* PbCdCl4 (P2/m, No. 10): rev-vdW-DF2 bulk modulus B0 20 GPa
* ordered InTe0.5Se0.5 (R3m, No. 160): PET-MAD-S 1.6+D3(BJ) (machine-learned potential) bulk modulus B0 27 GPa
* D023 HfAl3: PET-OMat-S (machine-learned potential) bulk modulus B0 104 GPa
* BAl2P2As (Imm2, No. 44): PBEsol bulk modulus B0 98 GPa
* RbVFeO6 (Imma, No. 74): PET-OMat-S (machine-learned potential) bulk modulus B0 84 GPa
* ZrN (Fm-3m, No. 225), in the TiN lattice: r2SCAN bulk modulus B0 649 GPa [measured: unstrained ZrN (cubic rocksalt, Fm-3m): bulk modulus 249 GPa]
* δ-TiN: revPBE bulk modulus B0 265 GPa [measured: bulk modulus 325 GPa (cubic)]
* InGa2PBi2 (I-4m2, No. 119): LDA bulk modulus B0 52 GPa
* zinc-blende CdS (F-43m): PBE+D3(BJ) bulk modulus B0 59 GPa [measured: CdS (wurtzite, P63mc): bulk modulus 62.6 GPa]
* SrLiSn (P6_3/mmc, No. 194): MACE-MPA-0 (machine-learned potential) bulk modulus B0 23 GPa
* zinc-blende GaSb (F-43m, No. 216): PET-OMat-S (machine-learned potential) bulk modulus B0 46 GPa [measured: bulk modulus 57 GPa (zincblende)]
* Na2Se (P6_3/mmc, No. 194), in the Na2S lattice: PBE bulk modulus B0 40 GPa
* ordered Cd0.25Hg0.75Se0.5Te0.5 (Pm, No. 6): Stillinger-Weber (force field) bulk modulus B0 47 GPa
* CoAl4 (R-3m): EAM (force field) (remark: doubtful: it relaxed to a cell whose proportions differ from the given one's by over 8%) bulk modulus B0 79 GPa
* ordered AlSe0.5S0.5 (P-6m2, No. 187): LDA bulk modulus B0 34 GPa
* ordered Ge0.75Sn0.25 (P-6m2, No. 187): PBE bulk modulus B0 51 GPa
* Ta2V3MoC6 (P3m1, No. 156): PET-OMAD-S (machine-learned potential) bulk modulus B0 301 GPa
* CdZnS2 (P-4m2), on the lattice of CdZnSe2: Stillinger-Weber (force field) bulk modulus B0 52 GPa
* γ-InSe (R3m, No. 160): PBE+D3(BJ) bulk modulus B0 27 GPa [measured: bulk modulus 24 GPa (γ, single crystal, single-crystal XRD)]
* PdFeGaAl (P4mm, No. 99): SevenNet-l3i5 (machine-learned potential) bulk modulus B0 205 GPa
* ScBi2TiO6 (R3, No. 146): PET-OMat-S (machine-learned potential) bulk modulus B0 109 GPa
* ordered Hg0.5Zn0.5Se (P2, No. 3): MACE-MPA-0 (machine-learned potential) bulk modulus B0 48 GPa
* Ge9C (R3m, No. 160): PET-MAD-S 1.6 (machine-learned potential) bulk modulus B0 74 GPa
* fcc Cu: r2SCAN bulk modulus B0 164 GPa [measured: bulk modulus 139 GPa (extrapolated to 0 K)]